## cubic Er4Si3 (I-43d)
HSE06 results
remark: 4f levels left out
theoretical band gap: 0.00 eV

## double perovskite Ca2InOsO6
r²SCAN results
magnetic moment: 0.00 μB/atom

## LiCuIn2Te4 (I-4)
r²SCAN+rVV10 results
density: 5.42 g/cm³
energy above competing phases: 6 meV/atom
cohesive energy: 3.17 eV/atom

## Y2CoSi2 (C2/m), wavelength: 1064, thickness: 10
PBEsol, for the best-conducting or the mean polarisation results
remark: above a zero of ε1 at 1.18 eV that is too damped to count
energy of the lowest plasmon for the best-conducting or the mean polarisation: 15.54 eV

## tetragonal silver indium ditelluride(110) (I-42d)
r²SCAN+rVV10 results
ionization potential: 5.38 eV

## SrMg3SiN4 (I41/a)
HSE06 results
magnetic moment: 0.00 μB/atom

## cubic ScIr3B(221) (Pm-3m)
r²SCAN results
surface energy: 2.30 J/m2

## monoclinic NiRhB (C2/m)
r²SCAN results
magnetic moment: 0.00 μB/atom